{"formula": "PtPdGe4 (platinum palladium germanide)", "sg": "R-3m, #166", "xc": "DFT-PBEsol", "DOS near EF (about ±0.4 eV) [states/eV per atom]": 0.413}
{"formula": "InSiS3", "sg": "P-31m, #162", "xc": "DFT (LDA)", "conduction-band effective mass [m₀]": 0.21}
{"formula": "Hg2Zn4SeTe5", "sg": "P3m1, #156", "case": "Zn_Hg⁰ center (next to 3 Se and 1 Te), 48-atom cell, chemical potentials of the pure elements", "xc": "DFT-PBEsol", "defect formation enthalpy ΔHf [eV]": -0.7}
{"formula": "MnNi3 intermetallic", "sg": "P63/mmc, #194", "case": "(0001) slab, 8.1 Å thick", "xc": "DFT-HSE06", "remark": "doubtful: it includes the strain energy of another functional's geometry", "specific surface energy [J/m^2]": 1.5}
{"formula": "TiMn2O6 (titanium manganese oxide)", "sg": "P-31m, #162", "xc": "DFT-PBEsol", "remark": "not the ground state", "maximum spin magnetic moment on a single atom [μ_B]": 2.446}
{"formula": "NpAs2 (neptunium arsenide)", "sg": "P4/nmm, #129", "case": "(100) slab, 9.8 Å thick", "xc": "DFT-PBEsol", "DOS near EF (about ±0.2 eV) [states/eV per atom]": 2.353, "DOS spin polarization near EF [%]": 82.74, "maximum spin magnetic moment on a single atom [μ_B]": 3.198}
{"formula": "Fe4Co intermetallic", "sg": "Fmmm, #69", "xc": "PBEsol+DMFT", "max. long-lived d moment (PM state) [μ_B]": 2.004, "max. instantaneous d moment [μ_B]": 2.467}
{"formula": "Ca2ZrPbO6 (calcium zirconium lead oxide)", "sg": "R3, #146", "case": "Pb_i⁰ center, 40-atom cell, chemical potentials of the pure elements", "xc": "DFT-r2SCAN", "defect formation enthalpy ΔHf [eV]": 4.3}
{"formula": "Mn8Al7As (manganese aluminum arsenide)", "sg": "Fd-3m, #227", "case": "distant pair", "xc": "DFT-HSE06", "DOS near EF (about ±0.4 eV) [states/eV per atom]": 0.384, "DOS spin polarization near EF [%]": -50.27, "total magnetization of the cell [μ_B]": 57.66, "maximum spin magnetic moment on a single atom [μ_B]": 3.858}
{"formula": "PdAgSn4", "sg": "P4/mmm", "case": "(101) surface, 15.1 Å film", "xc": "DFT-HSE06", "remark": "doubtful: it includes the strain energy of another functional's geometry", "specific surface energy [J/m^2]": 0.5}
{"formula": "SrPdAgGe2 (strontium palladium silver germanide)", "sg": "I-4m2, #119", "xc": "HSE12", "DOS near EF (about ±0.4 eV) [states/eV per atom]": 0.328}
{"formula": "Hf4CN", "sg": "I41md", "xc": "DFT-PBEsol", "formation energy per atom [eV/atom]": -1.0}